Calculated properties

With HSE06 hybrid DFT, we obtain for MgGaTlSe2Te2 (C2) (+3% shear strain between [001] and [010]) (remark: without LO-TO splitting) a maximum zone-center phonon frequency (no LO-TO splitting) of 258 cm⁻¹.
Calculations on MgInAlTe4 (I-4) (+1% uniaxial strain along [100]) with DFT (PBEsol) (remark: without LO-TO splitting) yield a maximum zone-center phonon frequency (no LO-TO splitting) of 319 cm⁻¹.
With PET-MAD-S 1.6+D3(BJ) (machine-learned potential), we obtain for RbRhS2 (R3m) (remark: without LO-TO splitting) a maximum zone-center phonon frequency (no LO-TO splitting) of 319 cm⁻¹.
Calculations on Sr4ZrPb3O12 (P-1) (+1.6% biaxial strain in the (010) plane) with DFT (PBEsol) (remark: without LO-TO splitting) yield a maximum zone-center phonon frequency (no LO-TO splitting) of 664 cm⁻¹.